Computed values

Within r²SCAN+rVV10, polar orthorhombic (Pca21) ZrO2 with La on 6.25% of the cation sites and compensating vacancies on 1.56% of the O sites ((111) film at +2% biaxial strain, one quasi-random Zr30La2O63 cell, uniform polarization reversal with oxygen crossing the cation planes, through Pbcm) (remark: not checked against measurements) is found to have a switching barrier of 135.1 meV per formula unit, an energy of the reversed state relative to the start, with the dopants left in place of 0.3 meV per formula unit, a spontaneous polarization (half the charge switched along c) of 69.7 μC/cm² and a spontaneous polarization (normal to the film) of 39.6 μC/cm².

Within r²SCAN, a self-supporting film (orientation (11-20), thickness 3.01 nm) of Os (P6_3/mmc, No. 194) (22-atomic-layer-thick film) (remark: not checked against measurements; magnetic here, unlike the bulk, perhaps spuriously) is found to have an excess energy over the bulk crystal (0 K) of 0.254 eV/atom and an excess energy per nominal surface area (0 K) of 4.37 J/m².

Li-Hf codoped zincblende GaN with 12.5% and 25% of the cations replaced, respectively (zero external stress, random alloy modelled by one Ga30Hf12Li6N48 SQS) was studied in r²SCAN+rVV10 (remark: not checked against measurements), where its lattice constant a equals 4.614 Å.

A F_{O}-Y_{Hf} pair in monoclinic HfO2 (P2_1/c, No. 14) (charge +1, spin 1/2, on the O site with 3 Hf at a mean 2.08 Å, about C1 symmetry, nucleus: O with 2 Hf at 2.13 to 2.15 Å and 1 Y at 2.40 Å, with the most spin) was studied in HSE06, where its net p spin on the atom (in its PAW sphere) equals 0.604 electrons.

Within r²SCAN+rVV10, initially bare Si(100), with buckled dimers (p(2×2)), after adsorbing 1.7 S per nm² (1.18 nm² cell) (remark: this method missed its lab check on level shifts) is found to have a shift of the vacuum level from the unmodified surface (against the potential deep in the slab) of 0.11 eV.

In2O3:I (Ia-3, 4.17% of O sites, [I] = 1.9×10²¹ cm⁻³) (periodic neutral impurities, r2SCAN lattice of the undoped host, spin-orbit coupling neglected) was studied in r²SCAN (remark: not checked against measurements), where its shift on doping of the lowest level into which the valence band edge splits equals -0.188 eV, its spectral weight of the lowest level into which the valence band edge splits equals 14 %, its shift on doping of the second-lowest level into which the valence band edge splits equals -0.099 eV, its spectral weight of the second-lowest level into which the valence band edge splits equals 7 %, its shift on doping of the third-lowest level into which the valence band edge splits equals -0.028 eV and its spectral weight of the third-lowest level into which the valence band edge splits equals 51 %.

Within DD-r²SCAN, the point defect Ca_{Y} in cubic Y2O3 (6-coordinate Y site, mean Y–O bond length 2.28 Å, spin-only moments 1 μB (charge 0) and 0 μB (charge -1)) (remark: the same atoms are lower as another defect; such values missed their lab check) is found to have a vertical emission energy if radiative (electron capture at charge 0) of 4.06 eV.

Within LAK on r²SCAN geometries, S-substituted InSb (F-43m, 1.56% S occupancy on the Sb site, 2.3×10²⁰ cm⁻³) (ordered doping with neutral centers, lattice parameters constrained to undoped r2SCAN+rVV10 values, excluding spin-orbit coupling) (remark: not checked against measurements) is found to have a shift of the valence band edge on doping (aligned at the host's cores) of -0.031 eV, a spectral weight kept by the valence band edge of 97 %, a share of the valence band edge on S of 0.3 %, a shift of the conduction band edge on doping (aligned at the host's cores) of -0.144 eV, a spectral weight kept by the conduction band edge of 85 % and a share of the conduction band edge on S of 1.7 %.

Au at the Σ3 (112)[1-10] symmetric tilt grain boundary in fcc Cu (most stable site, one solute atom per 0.63 nm²) was studied in r²SCAN, where its shortest Au-Cu distance from the solute equals 2.59 Å, its Bader charge of the Au solute equals -0.57 e and its Voronoi volume of the Au solute equals 12.9 Å³.

An In atom (bonded to 5 O; 3.69 Å from the defect) at an O vacancy holding one H (charge +1; as H on metal; the missing O was bonded to 3 In; nearest metals In at 1.9 Å, In at 2.0 Å, In at 2.1 Å, In at 3.6 Å and In at 3.7 Å) in amorphous indium zinc oxide with an atomic In:Zn ratio of 5:1 was studied in LAK on r²SCAN geometries (remark: such values missed their lab check, which had only other elements; a learned potential made the glass), where its quadrupole coupling C_Q of ¹¹⁵In equals 230 MHz.

An O atom (bonded to 3 Ga; 3.98 Å from the defect) at an O vacancy holding two H (charge +2; as one H on metal and a hydroxyl; the missing O was bonded to 3 Ga; nearest metals Ga at 1.8 Å, Ga at 2.0 Å, Ga at 2.2 Å, Ga at 3.1 Å and Zn at 3.6 Å) in amorphous gallium zinc oxide with an atomic Ga:Zn ratio of 5:1 was studied in r²SCAN (remark: such values missed their lab check; a learned potential made the glass), where its quadrupole coupling C_Q of ¹⁷O equals 5.10 MHz and its field-gradient asymmetry η equals 0.38.

Within HSE06-D3(BJ)//r²SCAN+rVV10, the reaction Sb (adatom) + As (top layer) → Sb (top layer) + As (adatom) (an adatom's exchange into the top layer) on clean InAs(110) (1.57 nm² cell) (remark: not checked against measurements) is found to have an activation barrier of 0.79 eV and a reverse barrier (from an intermediate) of 0.54 eV.

Within rev-vdW-DF2//r²SCAN+rVV10, the ligand transfer F* + SOCl2 → Cl* + SOFCl, which hands Cl to a top Li atom (originally bonded to 5 F) on LiF(100) (A = 1.18 nm² per surface cell) (remark: not checked against measurements) is found to have an adsorption energy before reaction (negative if bound) of -0.32 eV, a reaction energy (from the separated reactants to the separated products) of 0.38 eV, a reaction energy (from the separated reactants to the adsorbed products, before desorption) of 0.04 eV and a desorption energy of the gaseous product of 0.34 eV.

the reaction Rh(acac)(cod)* + O* → Rh(acac)* + cyclo[CH(O)CH2CH2CHCHCH2CH2CH]* on Rh(211) (acac: acetylacetonate, cod: 1,5-cyclooctadiene) was studied in harmonic transition-state theory on rev-vdW-DF2 (remark: this method missed its lab check on barriers; the barrier may be far too high, as the path may not begin at the reactant's lowest pose; only an estimate, as no saddle converged), where its log10 of the forward rate constant in s⁻¹ (200 °C, per site at unit coverages) equals -8.2, its log10 of the forward rate constant in s⁻¹ (300 °C, per site at unit coverages) equals -4.4, its log10 of the forward rate constant in s⁻¹ (400 °C, per site at unit coverages) equals -1.8 and its log10 of the backward rate constant in s⁻¹ (300 °C, per site at unit coverages) equals -2.6.

ScCp adsorbed on Al/Sc-terminated Al3Sc(111) precovered with 6.9 Sc per nm² (lateral cell area: 1.16 nm²) was studied in RPBE//rev-vdW-DF2 (remark: the same calculation in rev-vdW-DF2 missed its lab check on clean surfaces), where its formation energy (against Sc(s), CH4(g) and H2(g)) equals 4.24 eV and its change in adsorption energy from the clean surface (positive if weaker) equals -0.44 eV.

the second intermediate in the aqueous cleavage of the Si-Ge bond of Si(OH)-Ge at a corner of a ten-atom cage cut from silicon and capped with H, as on a (111) face, with Si elsewhere (a cluster model of SiGe) by HF2⁻ (3 further explicit waters, etchant at 1 mol/L, associative path; at this point: with the bond broken and a new group on the center) was studied in ωB97M-V/SMD//B3LYP-D4, where its Si-Ge Wiberg bond order (bond to the leaving group) equals 0.18, its intrinsic atomic orbital charge on the central Si equals 1.06 e, its intrinsic atomic orbital charge on the leaving Ge equals -0.34 e and its Si-F Wiberg bond order (new bond) equals 0.53.

the gas-phase dissociative ionization e⁻ + CoCp(CO)(SMe2) → CoCp(SMe2) + CO⁺ + 2 e⁻ was studied in ωB97M-V//ωB97X-D3(BJ) (remark: not checked against measurements; a ground state's spin is unsure), where its thermochemical threshold energy at 0 K equals 15.20 eV.

A surface O atom (bonded to H and Zr; 0.4 Å above the adsorbate-free surface's top heavy atom) beside intact adsorbed SiMe3(OMe) on hydroxylated m-ZrO2(-111) at a bridging OH coverage of 4.5 nm⁻² (adsorbed at a surface density of 0.75 × 10¹⁴ per cm²) was studied in r²SCAN on r²SCAN+rVV10 geometries (remark: a bond of the surface opens), where its Bader charge of O (ground state) equals -1.26 e and its Bader charge of O (with the core hole, counting its charge) equals -0.79 e.

The band of the bend of OH bonded to Ta (mixed with the motion of the slab's own bonds; the 2nd highest in wavenumber of 3 such; 3 modes per cell) at the reacting site before the step Ta-O-H* + HfCl4 → Ta-O-HfCl3* + HCl (earlier: TaCl5 binds at O-H and loses Cl as HCl, then H2O replaces the grafted group's Cl with OH, releasing HCl (four times)) on α-cristobalite SiO2(101) slab bearing 4.9 single silanols (≡Si-OH) per square nanometer of surface (A_cell = 1.6 nm²) was studied in PBEsol (remark: not checked against measurements; less sure, as it couples to atoms that were held), where its infrared intensity (per cell, field normal to the surface) equals 68 km/mol.

gaseous AlCl(NMe3) (name: chloro(trimethylamine)aluminium) was studied in G0W0@ωB97X-D3(BJ)//ωB97X-D3(BJ) (remark: not checked against measurements), where its binding energy of occupied level 14 (counted from the highest, with levels of like energy grouped) equals 29.8 eV.

Within PBEsol ΔSCF on r²SCAN+rVV10 geometries, an O atom (bonded to H and C, and to Mg of the surface; donating an H bond to O) of intact adsorbed hexafluoroacetylacetone (enol) on clean (100) surface of MgO (adsorbed at a surface density of 0.71 × 10¹⁴ per cm²) (remark: not checked against measurements; at best metastable, as a reacted form is lower; a bond of the surface opens) is found to have a core-level O 1s binding-energy shift (relative to O bonded to H and C in gaseous Hhfac) of -3.45 eV.

the gas-phase dissociative ionization e⁻ + SeH(NiPr2) → Se(NiPr2) + H⁺ + 2 e⁻ was studied in CCSD(T)//ωB97X-D3(BJ) (remark: not checked against measurements), where its thermochemical threshold energy at 0 K equals 16.21 eV.

Within LDA, wurtzite-type AlN with magnesium substituted on 8.33% and zirconium on 8.33% of the cation sites ((0001) film, +1% biaxial strain, one Al40Mg4Zr4N48 SQS, lowest-barrier unconstrained switching path found, 48 f.u.) (remark: not checked against measurements) is found to have a switching barrier of 74.9 meV per formula unit.

Pca2₁ ZrO2 with Y on 6.25% and V on 6.25% of the cation sites (zero external stress, random alloy modelled by one Zr28Y2V2O64 SQS) was studied in r²SCAN (remark: the polar phase is strongly distorted; linear only in small fields), where its mean static permittivity (at fixed strain) equals 42.9, its static permittivity along the long axis a (at fixed strain) equals 23.2, its static permittivity along b (at fixed strain) equals 37.1 and its static permittivity along the polar axis c (at fixed strain) equals 68.3.

Sb migration by the vacancy mechanism in Au (Fm-3m) (on Au's site, paired with a vacancy of Au) was studied in r²SCAN (remark: this method missed its lab check on differences between solutes), where its activation energy of diffusion with equilibrium vacancies equals 0.77 eV and its activation energy of diffusion at a fixed vacancy concentration equals 0.34 eV.

A B_{Ga}-Sc_{Ga} pair in hexagonal GaN (charge +1, Cs symmetry, atom: the defect's B, with 3 N as neighbours) was studied in r²SCAN, where its single-atom (Einstein) wavenumber (stiffest axis, with all other atoms held) equals 865 cm-1, its single-atom (Einstein) wavenumber (middle axis, with all other atoms held) equals 814 cm-1 and its single-atom (Einstein) wavenumber (softest axis, with all other atoms held) equals 633 cm-1.

Hf(NH3)F4* dissociation to Hf(NH2)F4* + H* on the HfN(100) surface exposing both Hf and N was studied in optB88-vdW//rev-vdW-DF2 (remark: this method puts whole depositions too far uphill), where its reaction energy (each species adsorbed separately) equals -1.52 eV.

Li diffusion via vacancies in Al1 Ir1 (Pm-3m, No. 221) (substitutional on the Al site, paired with V_Al) was studied in r²SCAN (remark: this method missed its lab check; the ideal crystal is unstable in this method; may not be converged with the cell's size; an upper bound), where its activation energy of diffusion at a fixed vacancy concentration equals 2.97 eV.

a ZrSSe (S-Zr-Se from the bottom) on HfSe2 bilayer midway between AbC AcB and AbC BaC stacking (stacking notation starts at the bottom, capitals mark anions, common in-plane lattice imposed on the layers) was studied in HSE06-D3(BJ) on r²SCAN+rVV10 geometries (remark: not checked against measurements; sensitive to the layer spacing, which this method didn't relax), where its energy relative to AbC AcB stacking equals 18.87 meV per unit cell.

A Ta atom (bonded to 5 N, and to N of the surface) of intact adsorbed Ta(NMe2)5 on adsorbate-free β-Si3N4(0001) (adsorbed at a surface density of 0.67 × 10¹⁴ per cm²) was studied in HSE06 ΔSCF on r²SCAN+rVV10 geometries (remark: its lab check passed, but had no case like this; the surface is metastable, as it has a lower form; its calibration, in a metal, may not carry over; at best metastable, as a reacted form is lower; less sure, as electrons probably drifted into a level that the hole pulls down; less sure for a transition metal in a compound), where its core-level Ta 4f7/2 binding energy (from the vacuum level of the adsorbate-free surface, calibrated to one measured line) equals 31.43 eV.

Within r²SCAN-D4//ωB97X-D3(BJ), an intermediate of the gas-phase protolysis IrF6 + PH3 → Ir(PH2)F5 + HF (quartet, whose only reacting bonds are the old Ir-F and the new H-F) (remark: not checked against measurements; strong spin-orbit coupling is left out) is found to have an enthalpy at 298 K relative to the separated reactants of 15.5 kJ/mol.

Within PBEsol on rescaled r²SCAN geometries, a self-supporting film (orientation (0001), thickness 5.1 nm) of Ti (P6_3/mmc, No. 194) (22-atomic-layer-thick film) (remark: not checked against measurements) is found to have an excess energy over the bulk crystal (0 K) of 0.090 eV/atom and an excess energy per nominal surface area (0 K) of 2.17 J/m².